Computed values

Formula & Space group & Method & Remark & Energy of mixing from SnSe and SnS in the Fm-3m structure [meV/atom] \\
\hline
Sn4Se3S & Pm-3m & PBEsol & doubtful: the cell and its end members may not have kept one structure & 10.20 \\